Simulation summary

hexagonal Ti₄AuC₂S (P6̄m2, #187), on the lattice of V4AuC2S by PBEsol → electronic density of states near the Fermi level (within about 0.2 eV) 0.563 states/eV per atom
CdSn3O4 (Amm2) by PBEsol+D3(BJ) → electronic density of states near the Fermi level (within about 0.2 eV) 0.078 states/eV per atom
cubic Cr₇Ge (Pm3̄, #200), -1% biaxial strain in the (001) plane by r2SCAN → electronic density of states near the Fermi level (within about 0.2 eV) 0.765 states/eV per atom, E_strained − E_unstrained 4.129 meV per atom, mean in-plane stress (negative in compression) -5.829 GPa
monoclinic TaGeSi (C2/m, #12) by r2SCAN → electronic density of states near the Fermi level (within about 0.2 eV) 0.256 states/eV per atom, ρ × λ (directional average) 13.57 10⁻¹⁶ Ω m²